## Hf3Ge2 (space group P4/mbm), Nb substituting for Hf (4-fold site), 1 in 18
DFT-PBEsol results
electronic density of states near the Fermi level (within about 0.4 eV): 0.607 states/eV per atom

## Cd₃S₂Se (space group P3m1, trigonal), (112̄0) slab, 6.4 Å film
DFT-PBE results
surface energy γ: 0.34 J m-2

## CoCu₂ (space group Fm3̄m, cubic)
DFT-PBE results
remark: without LO-TO splitting
highest phonon wavenumber at q = 0 (without LO–TO splitting): 240 cm⁻¹

## MnFe, thin film exposing the (101) face, about 8 Å thick ({111} on the underlying cubic axes)
PW91 results
remark: doubtful
work function φ: 5.03 eV

## Cu (copper), (001) slab, 3.6 Å film
r2SCAN+rVV10 results
electronic density of states near the Fermi level (within about 0.2 eV): 0.321 states/eV per atom

## ordered CdS₀.₅Se₀.₅ (space group P6₃mc, hexagonal), (101̄0) slab, 11.0 Å film
DFT (r2SCAN) results
IP: 5.83 eV

## hexagonal La2O2S (space group P-3m1), (11-20) surface, 4.1 Å film
DFT-PBE results
theoretical lowest direct band-gap energy E_dir: 2.988 eV

## beta-Si3N4 (space group P63/m), neutral Si vacancy, 28-atom cell, N-rich
DFT-PBEsol results
formation energy: 8.96 eV